Computed values

| Crystal | lab value | Theory | Remark | Result |
|---|---|---|---|---|
| AuCu3/O-terminated diamond(001) | - | r2SCAN with HSE06 band edges | this method failed its lab check | electron barrier height 3.08 eV; hole barrier height 2.22 eV |
| Fe5Si3/Si(111) | - | r2SCAN with HSE06 band edges | - | electron barrier height 0.51 eV; hole barrier height 0.61 eV |
| Pm-3m SrTl(110) on F-43m BeTe(110) | - | r2SCAN+rVV10 with HSE06 band edges | this method failed a lab check: a barrier's change between two metals on one substrate | electron barrier height 1.11 eV; hole barrier height 1.28 eV |
| Ti5Si3/6H-SiC(0001) | Ti5Si3 on SiC (α): Schottky barrier for electrons 0.9 eV (n-type, polycrystalline silicide contact) | r2SCAN with HSE06 band edges | this method failed its lab check | electron barrier height 0.95 eV; hole barrier height 1.96 eV |
| Ti(0001) bonded to Li2O(111) | - | r2SCAN+rVV10 with HSE06 band edges | - | electron barrier height 3.49 eV |
| PtSi(001)/Si(001) interface | - | DFT-HSE06 | an idealized interface; the same calculation in r2SCAN failed its lab check | Schottky barrier height for electrons 1.00 eV; hole barrier height 0.15 eV |
| YCu5 on AlGaN2(000-1) | - | r2SCAN with HSE06 band edges | this method failed its lab check | electron barrier height 1.72 eV; hole barrier height 2.46 eV |
| Ni/Ga2AsSb(001) | - | r2SCAN with HSE06 band edges | this method failed a lab check: a barrier's change between two contacts on one III–V crystal; this method failed a lab check: a barrier's change between two nitrides or other such compounds on Si or Ge | electron barrier height 0.17 eV; hole barrier height 0.24 eV |
| Cu(111)/monolayer ZrSe3 contact | - | r2SCAN+rVV10 with HSE06 band edges | the sheet didn't stay whole; this method failed a lab check: a barrier's change between two contacts, against spectra | electron barrier height 0.217 eV; hole barrier height 1.007 eV |
| tetragonal FePt(001) on a cubic InP(100) substrate | - | r2SCAN+rVV10 with HSE06 band edges | this method failed a lab check: a barrier's change between two metals on one substrate | electron barrier height 0.75 eV; hole barrier height 0.63 eV |
| Nb3Ge/O-terminated diamond(001) | - | r2SCAN with HSE06 band edges | this method failed its lab check | electron barrier height 3.21 eV; hole barrier height 2.09 eV |
| YIr/4H-SiC(0001) | - | r2SCAN with HSE06 band edges | this method failed its lab check | electron barrier height 1.40 eV; hole barrier height 1.74 eV |
| Ir/AlGaSb2(001) | - | r2SCAN with HSE06 band edges | this method failed a lab check: a barrier's change between two contacts on one III–V crystal; this method failed a lab check: a barrier's change between two nitrides or other such compounds on Si or Ge | electron barrier height 0.50 eV; hole barrier height 0.35 eV |
| Pt(111) bonded to Li2SiO3(100) | - | r2SCAN+rVV10 with HSE06 band edges | - | electron barrier height 4.50 eV |
| ZrRu/AlN(10-10) | - | r2SCAN with HSE06 band edges | this method failed its lab check | electron barrier height 2.16 eV; hole barrier height 3.44 eV |
| Pt3Ga/GaN(000-1) | - | r2SCAN with HSE06 band edges | this method failed its lab check | electron barrier height 2.10 eV; hole barrier height 1.05 eV |